orthorhombic indium tantalate [Cmmm] by DFT (PBEsol) => elastic Debye temperature 453.4 K